Computed values

rutile O₂Ti (space group P4₂/mnm), (1 0 0) slab, 11.6 Å slab
functional: r2SCAN+rVV10
electron affinity: 5.62 eV
lab value: O2Ti (rutile, P42/mnm): electron affinity = 4 eV (single crystal, derived from Au barrier height, assuming effective mass 9 m0, Au Schottky barrier)